harmonic transition-state theory on RPBE//rev-vdW-DF2 run on splitting of SiH3SiH2* into co-products SiH3* and SiH2* on the (321) face of molybdenum (remark: an adsorbate has partly split; the barrier may be far too high, as the path may not begin at the reactant's lowest pose) finished: log10 of the rate constant of the forward reaction in s⁻¹ at 200 °C = 4.9, log10 of the rate constant of the forward reaction in s⁻¹ at 300 °C = 6.3, log10 of the rate constant of the forward reaction in s⁻¹ at 400 °C = 7.2
harmonic transition-state theory on rev-vdW-DF2 run on reaction Co(tmeda)* → Co(CH3N(CH3)CH2CHN(CH3)CH3)* + H* on Co(0001), tmeda: tetramethylethylenediamine (remark: this method missed its lab check on barriers; the barrier may be too low, as DFT didn't follow the whole path) finished: log10 of the rate constant of the forward reaction in s⁻¹ at 200 °C = -0.5, log10 of the rate constant of the forward reaction in s⁻¹ at 300 °C = 2.0, log10 of the rate constant of the forward reaction in s⁻¹ at 400 °C = 3.7, log10 of the reverse reaction rate per site in s⁻¹ at unit coverages and 300 °C = 5.0
harmonic transition-state theory on rev-vdW-DF2 run on elementary step SiH2Cl* → SiH2* + Cl* on Si-terminated MoSi2(10-11) (hexagonal phase) (remark: this method missed its lab check on barriers; a pose with a barely broken bond is lower; the path may rise further; only an estimate, as no saddle converged) finished: log10 of the rate constant of the forward reaction in s⁻¹ at 200 °C = 11.8, log10 of the rate constant of the forward reaction in s⁻¹ at 300 °C = 11.8, log10 of the rate constant of the forward reaction in s⁻¹ at 400 °C = 11.8
harmonic transition-state theory on rev-vdW-DF2 run on CH2NH(a) → CH2N(a) + H(a) on the Rh(111) facet (remark: this method missed its lab check on barriers) finished: log10 of the rate constant of the forward reaction in s⁻¹ at 200 °C = 4.0, log10 of the rate constant of the forward reaction in s⁻¹ at 300 °C = 5.7, log10 of the rate constant of the forward reaction in s⁻¹ at 400 °C = 6.9, log10 of the reverse reaction rate per site in s⁻¹ at unit coverages and 300 °C = 2.7, log10 of the fraction of gas-phase collisions with the surface that lead to reaction at 300 °C = 0.0
harmonic transition-state theory on optB88-vdW//rev-vdW-DF2 run on reaction RuCp(CO)2* → Ru(CO)2* + (Cp)* on Ru(10-15) (remark: the same calculation in rev-vdW-DF2 missed its lab check on barriers) finished: log10 of the rate constant of the forward reaction in s⁻¹ at 200 °C = 9.3, log10 of the rate constant of the forward reaction in s⁻¹ at 300 °C = 9.9, log10 of the rate constant of the forward reaction in s⁻¹ at 400 °C = 10.3, log10 of the reverse reaction rate per site in s⁻¹ at unit coverages and 300 °C = 7.9
harmonic transition-state theory on r²SCAN+rVV10//rev-vdW-DF2 run on dissociation of adsorbed SiHF into adsorbed SiF and H on the Ni/Si-terminated NiSi(111) surface (remark: the same calculation in rev-vdW-DF2 missed its lab check on barriers; the surface itself rearranges) finished: log10 of the rate constant of the forward reaction in s⁻¹ at 200 °C = 10.0, log10 of the rate constant of the forward reaction in s⁻¹ at 300 °C = 10.5, log10 of the rate constant of the forward reaction in s⁻¹ at 400 °C = 10.8, log10 of the reverse reaction rate per site in s⁻¹ at unit coverages and 300 °C = 2.0
harmonic transition-state theory on RPBE//rev-vdW-DF2 run on the reaction CH2NH2* → CHNH2* + H* on Ir(111) finished: log10 of the rate constant of the forward reaction in s⁻¹ at 200 °C = 7.5, log10 of the rate constant of the forward reaction in s⁻¹ at 300 °C = 8.4, log10 of the rate constant of the forward reaction in s⁻¹ at 400 °C = 9.1, log10 of the reverse reaction rate per site in s⁻¹ at unit coverages and 300 °C = 7.1
harmonic transition-state theory on r²SCAN+rVV10//rev-vdW-DF2 run on CH3C(CH2)CH3 ligand detachment from Rh(CH3C(CH2)CH3)Cl2* to give RhCl2* and CH3C(CH2)CH3* on the Al/Rh termination of RhAl(110) (remark: the same calculation in rev-vdW-DF2 missed its lab check on barriers; no saddle, as the path falls straight to the products) finished: log10 of the rate constant of the forward reaction in s⁻¹ at 200 °C = 7.7, log10 of the rate constant of the forward reaction in s⁻¹ at 300 °C = 8.6, log10 of the rate constant of the forward reaction in s⁻¹ at 400 °C = 9.3, log10 of the reverse reaction rate per site in s⁻¹ at unit coverages and 300 °C = 7.4
harmonic transition-state theory on optB88-vdW//rev-vdW-DF2 run on Al(CH3)3I* decomposition to Al(CH3)2I* + CH3* on an Al-terminated γ-TiAl(110) slab (remark: the same calculation in rev-vdW-DF2 missed its lab check on barriers; only an estimate, as no saddle converged; a reactant or product has no intact minimum; further bonds break past the saddle) finished: log10 of the rate constant of the forward reaction in s⁻¹ at 200 °C = 8.8, log10 of the rate constant of the forward reaction in s⁻¹ at 300 °C = 9.6, log10 of the rate constant of the forward reaction in s⁻¹ at 400 °C = 10.1
harmonic transition-state theory on optB88-vdW//rev-vdW-DF2 run on reaction Ni(Cp)* → Ni* + (Cp)* on Al/Ni-terminated NiAl(110) precovered with 2.4 Ni(Cp) per nm², simulation cell of 1.64 nm² in the surface plane (remark: the same calculation in rev-vdW-DF2 missed its lab check on clean surfaces' barriers; the barrier may be too high, as the path starts above the reactants' lowest state; the saddle has no imaginary mode on a rigid slab; a lower path may have been missed; DFT didn't follow the whole path) finished: log10 of the rate constant of the forward reaction in s⁻¹ at 200 °C = -1.3, log10 of the rate constant of the forward reaction in s⁻¹ at 300 °C = 1.2, log10 of the rate constant of the forward reaction in s⁻¹ at 400 °C = 3.0, log10 of the reverse reaction rate per site in s⁻¹ at unit coverages and 300 °C = 8.5
harmonic transition-state theory on r²SCAN+rVV10//rev-vdW-DF2 run on SiH2I(a) → SiHI(a) + H(a) on the Cu(111) facet (remark: the same calculation in rev-vdW-DF2 missed its lab check on barriers) finished: log10 of the rate constant of the forward reaction in s⁻¹ at 200 °C = 5.4, log10 of the rate constant of the forward reaction in s⁻¹ at 300 °C = 6.6, log10 of the rate constant of the forward reaction in s⁻¹ at 400 °C = 7.4, log10 of the reverse reaction rate per site in s⁻¹ at unit coverages and 300 °C = 8.2
harmonic transition-state theory on RPBE//rev-vdW-DF2 run on the reaction Al(CH3CH(CH2)CH3)3F* → Al(CH3CH(CH2)CH3)3* + F* on Al-terminated Al3Ta(110) finished: log10 of the rate constant of the forward reaction in s⁻¹ at 200 °C = 3.9, log10 of the rate constant of the forward reaction in s⁻¹ at 300 °C = 5.6, log10 of the rate constant of the forward reaction in s⁻¹ at 400 °C = 6.8, log10 of the reverse reaction rate per site in s⁻¹ at unit coverages and 300 °C = 11.7
harmonic transition-state theory on rev-vdW-DF2 run on the reaction CHCC* → CH* + C2* on Ni(111) (remark: this method missed its lab check on barriers) finished: log10 of the rate constant of the forward reaction in s⁻¹ at 200 °C = 1.2, log10 of the rate constant of the forward reaction in s⁻¹ at 300 °C = 3.3, log10 of the rate constant of the forward reaction in s⁻¹ at 400 °C = 4.7, log10 of the reverse reaction rate per site in s⁻¹ at unit coverages and 300 °C = 5.0
harmonic transition-state theory on r²SCAN+rVV10//rev-vdW-DF2 run on the reaction CH3CHCH3* → CH3CHCH2* + H* on Al-terminated Al3Ti(110) (remark: the same calculation in rev-vdW-DF2 missed its lab check on barriers) finished: log10 of the rate constant of the forward reaction in s⁻¹ at 200 °C = 0.6, log10 of the rate constant of the forward reaction in s⁻¹ at 300 °C = 2.8, log10 of the rate constant of the forward reaction in s⁻¹ at 400 °C = 4.3, log10 of the reverse reaction rate per site in s⁻¹ at unit coverages and 300 °C = 7.1
harmonic transition-state theory on optB88-vdW//rev-vdW-DF2 run on CH3CH(CH2)CH3 ligand detachment from Ir(CH3CH(CH2)CH3)(CO)3* to give Ir(CO)3* and CH3CH(CH2)CH3* on the Al/Ir termination of IrAl(110) (remark: the same calculation in rev-vdW-DF2 missed its lab check on barriers; a lower path, on which other bonds change too, may exist) finished: log10 of the rate constant of the forward reaction in s⁻¹ at 200 °C = -1.6, log10 of the rate constant of the forward reaction in s⁻¹ at 300 °C = 1.0, log10 of the rate constant of the forward reaction in s⁻¹ at 400 °C = 2.8, log10 of the reverse reaction rate per site in s⁻¹ at unit coverages and 300 °C = -0.7
harmonic transition-state theory on rev-vdW-DF2 run on elementary step *SiH4 + *F → *SiH3 + *HF on the Si-terminated RhSi(011) surface (MnP structure, b < a < c) (remark: this method missed its lab check on barriers; only an estimate, as no saddle converged) finished: log10 of the forward rate coefficient in s⁻¹ per surface site at 200 °C, for unit coverages of the reactants = 2.9, log10 of the forward rate coefficient in s⁻¹ per surface site at 300 °C, for unit coverages of the reactants = 4.5, log10 of the forward rate coefficient in s⁻¹ per surface site at 400 °C, for unit coverages of the reactants = 5.6, log10 of the reverse reaction rate per site in s⁻¹ at unit coverages and 300 °C = 9.0
harmonic transition-state theory on optB88-vdW//rev-vdW-DF2 run on the reaction CoCp(CO)2* → Co(cyclo[CCHCHCHCH])(CO)2* + H* on Si-terminated CoSi2(111) precovered with 1.3 Co(Cp) per nm², 1.49 nm² cell (remark: the same calculation in rev-vdW-DF2 missed its lab check on clean surfaces' barriers; an adsorbed state may be short-lived) finished: log10 of the rate constant of the forward reaction in s⁻¹ at 200 °C = 4.8, log10 of the rate constant of the forward reaction in s⁻¹ at 300 °C = 6.2, log10 of the rate constant of the forward reaction in s⁻¹ at 400 °C = 7.2
harmonic transition-state theory on r²SCAN+rVV10//rev-vdW-DF2 run on reaction SiHN(CH3)2* → N(CH3)2* + SiH* on Si/Ti-terminated C54-TiSi2(131) (axes a < b < c) (remark: the same calculation in rev-vdW-DF2 missed its lab check on barriers) finished: log10 of the rate constant of the forward reaction in s⁻¹ at 200 °C = 10.2, log10 of the rate constant of the forward reaction in s⁻¹ at 300 °C = 10.8, log10 of the rate constant of the forward reaction in s⁻¹ at 400 °C = 11.2, log10 of the reverse reaction rate per site in s⁻¹ at unit coverages and 300 °C = 10.9